First-principles data

According to r2SCAN+rVV10, (La, Al) co-doped Ruddlesden-Popper Sr5Ti4O13 (2 La on Sr sites and 2 Al on Ti sites per 2 formula units) (lowest-energy configuration found, relaxed to zero stress, space group P-1) (remark: not checked against measurements; its symmetry isn't settled) has a proportion of the valence band edge derived from oxygen states of 0.97 and a normalized projection of the CBM onto Ti atoms of 0.95.
According to r2SCAN+rVV10, MgO in the rock-salt structure with Zn occupying 2 of the 16 Mg sites in the cell (one quasi-random cell, stress-free, space group Fmmm) (remark: not checked against measurements) has a proportion of the valence band edge derived from oxygen states of 0.81, a proportion of the valence band edge derived from zinc states of 0.17, a normalized projection of the CBM onto O atoms of 0.48, a normalized projection of the CBM onto Mg atoms of 0.29 and a normalized projection of the CBM onto Zn atoms of 0.23.
According to r2SCAN+rVV10, the perovskite modification of GdScO3 ((111)-oriented film under +2% biaxial strain, space group P21/c) (remark: not checked against measurements; 4f levels left out) has a proportion of the valence band edge derived from oxygen states of 0.94, a normalized projection of the CBM onto Sc atoms of 0.79, a normalized projection of the CBM onto Gd atoms of 0.15 and a normalized projection of the CBM onto O atoms of 0.06.